Computed values

crystal & space group & system & theory & magnetic moment per atom [μB/atom] \\
\hline
FeCo8Ni3 & P-31m & (10-10) surface, 11.1 Å film & DFT (PBEsol) & 1.5 \\
NiBa$_2$B$_2$O$_6$ (100) surface & C2/m & 12.3 Å film & rMS-RPBEl & 0.2 \\